{"compound": "W", "space_group": "#223", "system": "He in an interstitial position, at 1 bar He, assuming no compound formation", "method": "RPBE on rescaled r2SCAN geometries", "remark": "not checked against measurements", "log10 of the solubility in He atoms per host atom (100 °C)": -84.7, "log10 of the solubility in He atoms per host atom (400 °C)": -49.4, "log10 of the solubility in He atoms per host atom (800 °C)": -33.0}
{"compound": "Ti5Si3", "space_group": "#193", "system": "He in an interstitial position, at 1 bar He, assuming no compound formation", "method": "r2SCAN+rVV10 on rescaled r2SCAN geometries", "remark": "not checked against measurements", "log10 of the solubility in He atoms per host atom (100 °C)": -37.7, "log10 of the solubility in He atoms per host atom (400 °C)": -24.0, "log10 of the solubility in He atoms per host atom (800 °C)": -17.6}